Calculated properties

## tantalum diselenide (TaSe$_{2}$) (C2/m)
r2SCAN+rVV10 results
calculated lowest direct energy gap with spin–orbit effects: 0.48 eV

## RbKCdI$_{4}$ (rubidium potassium cadmium iodide) (P2$_{1}$/m)
r2SCAN+rVV10 results
calculated lowest direct energy gap with spin–orbit effects: 3.08 eV

## K3CeBi3Se8 (#166)
r2SCAN+rVV10 results
calculated lowest direct energy gap with spin–orbit effects: 1.04 eV

## RbAc2I7 (Cmmm)
r2SCAN+rVV10 results
calculated lowest direct energy gap with spin–orbit effects: 3.10 eV

## BaTaF7 (#205)
DFT-r2SCAN results
calculated lowest direct energy gap with spin–orbit effects: 6.48 eV

## Ba2HgWO6 (C2/m)
DFT-r2SCAN results
calculated lowest direct energy gap with spin–orbit effects: 2.76 eV

## Ba3Sb4Se9 (P21/c)
r2SCAN+rVV10 results
calculated lowest direct energy gap with spin–orbit effects: 1.08 eV

## Y$_{3}$NTe$_{3}$ (P2$_{1}$/c)
r2SCAN+rVV10 results
calculated lowest direct energy gap with spin–orbit effects: 1.28 eV

## CrThO$_{4}$(IO$_{3}$)$_{2}$ (P2$_{1}$2$_{1}$2$_{1}$)
DFT-r2SCAN results
calculated lowest direct energy gap with spin–orbit effects: 2.97 eV

## Cs$_{4}$KCuSb$_{2}$ (cesium potassium copper antimonide) (R-3m)
r2SCAN+rVV10 results
calculated lowest direct energy gap with spin–orbit effects: 1.24 eV

## Rb$_{2}$Hg$_{2}$PdCl$_{8}$ (rubidium mercury palladium chloride) (C2/m)
r2SCAN+rVV10 results
calculated lowest direct energy gap with spin–orbit effects: 1.90 eV

## K2NaTaTe4 (I-42m)
r2SCAN+rVV10 results
calculated lowest direct energy gap with spin–orbit effects: 1.16 eV

## Hf$_{2}$Sb$_{2}$S$_{7}$ (Imm2)
r2SCAN+rVV10 results
calculated lowest direct energy gap with spin–orbit effects: 1.27 eV

## Rb$_{2}$PbP$_{2}$O$_{7}$ (C2/c)
DFT-r2SCAN results
calculated lowest direct energy gap with spin–orbit effects: 4.44 eV

## K$_{3}$Na$_{2}$AuP$_{2}$ (potassium sodium gold phosphide) (P6$_{3}$/mmc)
r2SCAN+rVV10 results
calculated lowest direct energy gap with spin–orbit effects: 0.88 eV

## Li$_{3}$PaBr$_{8}$ (lithium protactinium bromide) (R-3m)
r2SCAN+rVV10 results
calculated lowest direct energy gap with spin–orbit effects: 1.24 eV